Computed values

* Ni2 Rh3 Si3 (Pbam, orthorhombic): r²SCAN E_form -0.64 eV atom⁻¹
* C1 Ga1 Mn2 (R-3m, rhombohedral): r²SCAN E_form -0.14 eV atom⁻¹
* Ca11 Na1 Sb6 (P4/nmm, tetragonal): r²SCAN+rVV10 E_form -1.01 eV atom⁻¹
* Li6 Se8 Si3 Te2 Zn1 (C2, monoclinic): r²SCAN+rVV10 E_form -0.91 eV atom⁻¹
* N21 Na6 Ti14 (P-3, trigonal): r²SCAN E_form -1.47 eV atom⁻¹
* N4 Sn2 Zr1 (P4122, tetragonal): r²SCAN+rVV10 E_form -0.56 eV atom⁻¹
* Ga1 Li1 O4 Zn2 (Pmn21, orthorhombic): r²SCAN E_form -1.92 eV atom⁻¹
* Ir1 La1 Ni4 (Cmmm, orthorhombic): r²SCAN E_form -0.32 eV atom⁻¹
* Ba1 Ca2 Cs1 Sb1 Sn1 (P4/nmm, tetragonal): r²SCAN+rVV10 E_form -0.92 eV atom⁻¹
* Bi2NiO6 (P42/mnm): r²SCANh E_form -1.00 eV atom⁻¹
* B1 Ca15 Ga1 O48 Se15 (P1, triclinic): r²SCANh E_form -2.03 eV atom⁻¹
* Nb2 Ni9 Re1 (C2/m, monoclinic): r²SCAN E_form -0.16 eV atom⁻¹
* Al3 Sc1 Te6 (P-31c, trigonal): r²SCAN+rVV10 E_form -0.73 eV atom⁻¹
* Ba2 H1 Hf1 Lu1 O5 (P4/mmm, tetragonal): r²SCAN E_form -3.15 eV atom⁻¹
* Co1 Fe7 O16 Si4 (Pc, monoclinic): r²SCAN+U E_form -2.18 eV atom⁻¹
* Cs1 N1 O3 (R3m, rhombohedral): r²SCAN+rVV10 E_form -1.12 eV atom⁻¹; vs measured: Cs1 N1 O3 (hexagonal, P31): formation enthalpy -505.8 kJ/mol, or -1.048 eV/atom (298 K)
* Al4 F24 In1 K2 Na3 Rb6 (R3m, rhombohedral): r²SCAN E_form -3.38 eV atom⁻¹
* Mg6 Rh1 (Cmcm, orthorhombic): r²SCAN E_form -0.20 eV atom⁻¹
* Bi2 N4 Sc1 Zr4 (P-3m1, trigonal): r²SCAN E_form -1.52 eV atom⁻¹
* Sc4Hf8Ta4C15 (R-3m): r²SCAN E_form -0.95 eV atom⁻¹
* B1 F24 P7 Pt2 (R3m, rhombohedral): HSE06+D3 E_form -2.42 eV atom⁻¹
* Gd2 H3 N1 (Pn-3m, cubic): r²SCAN E_form -0.91 eV atom⁻¹
* Sc2SnO5 (Pnnm): r²SCAN E_form -2.94 eV atom⁻¹
* Al1 Ga1 Sb2 (R3m, rhombohedral): r²SCAN E_form -0.25 eV atom⁻¹